Computed values

- orthorhombic ScMnAl (Imma): PBEsol+DMFT highest long-lived on-site d-electron moment in the paramagnetic (PM) phase 1.565 μB, largest instantaneous d-shell magnetic moment 2.516 μB, m*/m_band 2.363
- monoclinic C2H6Cl2STe (P2_1): HSEsol theoretical Eg 3.26 eV
- orthorhombic Cd3GeS3Te (Amm2), (001) in-plane biaxial strain of -4.5%: GLLB-SC reciprocal of the direction-averaged inverse hole effective mass 0.586 m_e
- orthorhombic La2Ag3Au (Pmm2): HSE06 hybrid DFT theoretical Eg 0.00 eV
- cubic CrRh3 (Pm-3m), parallel spins: HSE06 hybrid DFT theoretical Eg 0.00 eV
- TaMoIr6 (P-6m2): r2SCAN meta-GGA formation enthalpy -0.55 eV atom⁻¹
- Y2LuZn6Al6 (Fmmm): HSE06 hybrid DFT Debye temperature derived from elastic moduli 411.2 K
- Al2Cu3 (R-3m): PET-OMat-S (machine-learned potential) elastic stiffness constant C44 52.88 GPa, VRH Poisson's ratio 0.325, longitudinal acoustic velocity (polycrystalline average) 5.387 km s⁻¹, S-wave velocity of the polycrystalline material 2.744 km s⁻¹, Debye temperature derived from elastic moduli 385.2 K
- triclinic ordered P2Se2.75S0.25 (P1): r2SCAN+D3(BJ) conduction-band effective mass 0.98 m_e
- tetragonal Rb2TiWN4 (I-4): MACE-MPA-0 (machine-learned potential) (remark: doubtful: the cell is unstable against strain in DFT) K0 55 GPa
- hexagonal FeNiSb (P-62m): MACE-MPA-0 (machine-learned potential) (remark: not the ground state) polycrystalline shear modulus in the Voigt-Reuss-Hill approximation 22.49 GPa, Hill Young's modulus EH 63.30 GPa, elastic stiffness constant C11 159.5 GPa, elastic stiffness constant C12 104.0 GPa, elastic stiffness constant C13 83.04 GPa, elastic stiffness constant C33 163.8 GPa
- orthorhombic Co3Cu (Pmmn): SevenNet-l3i5 (machine-learned potential) lowest optical-branch frequency at the BZ center (negative for an imaginary mode) 106.5 cm⁻¹